Computed values

When SrAuGa (space group Pnma, orthorhombic) is calculated with DFT-r2SCAN, the theoretical density is 8.33 g/cm³, the decomposition energy ΔEd (compound minus competing phases) is 25 meV per atom, the cohesive energy of the solid is 3.39 eV atom⁻¹ and the total DOS at the Fermi energy is 0.44 per eV per atom.
When CuCd2GaTe4 (space group I-42m, tetragonal) is calculated with a photodiode's simulation (drift-diffusion, with HSE06's gap and AMSET on r2SCAN's bands), the photocurrent density at saturation is 7347.2 A/cm² and the QE at 470 nm is 100 %.
When Y2Ni2Al (space group Immm, orthorhombic) is calculated with r2SCAN, at 300 K with vibrations, the vibrationally corrected r²SCAN volume at 300 K is 18.92 Å^3/atom.
We ran r2SCAN+rVV10 on zinc-blende gallium bismuthide and found that its theoretical density is 7.34 g/cm³, its decomposition energy ΔEd (compound minus competing phases) is 5 meV per atom, its cohesive energy of the solid is 2.78 eV atom⁻¹ and its total DOS at the Fermi energy is 0.05 per eV per atom.
When TlSe-type thallium indium disulfide (space group I4/mcm, tetragonal) is calculated with DFT-HSE06, the n-type Fermi surface complexity factor Nv*K* from HSE06 is 1.1, the HSE06 electron effective mass along the lightest direction is 0.26 m_0, the me* (HSE06, heaviest direction) is 0.57 m_0, the HSE06 minimum direct CB1–CB2 splitting near the CBM is 1.76 eV, the assured electron complexity factor (HSE06) is 1.1 and the assured HSE06 electron DOS effective mass is 0.42 m_0.
When silicon monoselenide (SiSe) (space group C2/m, monoclinic) is calculated with DFT-HSE06, the HSE06 minimum same-k energy spacing from the lowest conduction band to the next near the conduction band minimum (up to 5 eV) is 1.27 eV.
When RaRhP (space group P2_13, cubic) is calculated with r2SCAN, from the Fermi surface, the mean plasma energy ħω_p is 2.26 eV.
When SrZr3N4 (space group R-3m, rhombohedral) is calculated with DFT-r2SCAN, the transport spin polarisation Pt (negative for minority spin) is 0.00 %, the minimum plasma energy ħω_p over all directions is 3.94 eV, the largest principal value of the plasma frequency tensor is 4.87 eV, the resistivity scaling figure of merit ρ0 × λ is 17.0 10⁻¹⁶ Ω m², the product of bulk resistivity and mean free path along the most favourable axis is 14.6 10⁻¹⁶ Ω m² and the resistivity–mean free path product along the least favorable axis is 25.3 10⁻¹⁶ Ω m².
When chlorine nitrate (NO3Cl) (space group P2_12_12_1, orthorhombic) is calculated with r2SCAN+D4, the volume is 15 Å^3/atom.
When Mg2Cd3Se5 (space group I-4m2, tetragonal) is calculated with DFT-r2SCAN, the shear modulus is 16 GPa and the Young's modulus is 44 GPa.
We ran DFT-r2SCAN on SrCrTeO6 (space group P312, trigonal) and found that its volume is 14 Å^3/atom.
When Tb5S7 (space group C2/m, monoclinic) is calculated with r2SCAN+rVV10, the volume is 23 Å^3/atom.
We ran Boltzmann equation in r2SCAN on Ba4HfO6 (space group R-3c, rhombohedral) and found that its proportion of κL due to wave-like phonon tunnelling at 300 K (Boltzmann equation, r2SCAN) is 16.44 %, its ratio of largest to smallest principal lattice thermal conductivity at 300 K from the phonon Boltzmann equation at the r²SCAN level is 1.50, its r2SCAN phonon thermal conductivity κph in the direction of poorest heat conduction at 300 K is 1.99 W m-1 K-1, its average phonon linewidth-to-frequency ratio at 300 K from the Boltzmann transport equation with r2SCAN is 3.04 % and its Tr(κL)/3 at 300 K from DFT (r2SCAN) and the Boltzmann transport equation is 2.31 W m-1 K-1.
When MgCd2Te3 (space group Cc) is calculated with r2SCAN+rVV10, the volume is 34 Å^3/atom.
When a Ca3SnH2(110) slab (space group Cmcm, orthorhombic) is calculated with DFT-r2SCAN, the γ_surf is 0.7 J m⁻².
We ran DFT-r2SCAN on Sn3O4 (space group P42/mbc) and found that its ΔHf is -1.6 eV atom⁻¹.
When BiSc3Te2 (space group R-3m) is calculated with r2SCAN+rVV10, the volume is 26 Å^3/atom.
When NbSbO5 (space group Cc, monoclinic) is calculated with DFT-r2SCAN (remark: without LO-TO splitting), the highest phonon wavenumber at q = 0 (without LO–TO splitting) is 970 cm^-1.
We ran DFT-PBEsol on Zr2As3Se (space group P4mm, tetragonal) and found that its theoretical density is 7.12 g/cm³, its decomposition energy ΔEd (compound minus competing phases) is 27 meV per atom and its total DOS at the Fermi energy is 0.22 per eV per atom.
We ran DFT-HSE06 on perovskite sodium antimonate and found that its computed Eg (direct) is 3.05 eV, its computed electronic band gap Eg with SOC included is 3.05 eV, its theoretical density is 5.68 g/cm³ and its decomposition energy ΔEd (compound minus competing phases) is 71 meV per atom. When NaSbO3 (R-3) is measured, the density is 4.8 g/cm³ (powder, commercial grade, about 95% pure). When NaSbO3 (ilmenite, R-3) is measured, the band gap is 3.6 eV.
We ran DFT-PBEsol on Zr5N6 (space group C2/m) and found that its electrical resistivity due to phonon scattering at 300 K along the least resistive direction is 28.85 micro-ohm cm, its ratio of the largest to the smallest principal resistivity is 1.31, its electron-phonon resistivity at 77 K in the Ziman approximation is 2.40 micro-ohm cm, its phonon-limited (1/ρ)(dρ/dT) at T = 300 K is 0.457 % per K, its Drude scattering time τ at 300 K is 6.9 fs and its ħω_p (PBEsol) is 4.63 eV.
We ran PBEsol, from the optical spectrum on hexagonal Pd2Ge (wavelength: 555, thickness: 200) and found that its intraband plasma frequency is 4.76 eV.
When Sr3Ga2As4 (space group C2/c) is calculated with DFT-r2SCAN, the theoretical density is 4.78 g/cm³, the decomposition energy ΔEd (compound minus competing phases) is -6 meV per atom and the cohesive energy of the solid is 3.56 eV atom⁻¹. Experimentally, it has a density of 4.847 g/cm³ (single crystal, 200 K, calculated from X-ray cell).
When TaSe5 (space group Cmcm) is calculated with rev-vdW-DF2, the theoretical density is 6.44 g/cm³, the decomposition energy ΔEd (compound minus competing phases) is 63 meV per atom and the total DOS at the Fermi energy is 0.32 per eV per atom.